{"formula": "Cu6InSn", "sg": "P-6m2, No. 187", "xc": "DFT (r2SCAN)", "calculated band gap [eV]": 0.00}
{"formula": "Cs3GeF7", "sg": "P4/mbm, No. 127", "case": "substitutional Sb impurity at the Ge site, 1-in-4 replacement", "xc": "DFT-LDA", "calculated widest gap in the density of states around EF [eV]": 2.527, "calculated HOMO-LUMO energy gap ΔEHL [eV]": 0.421}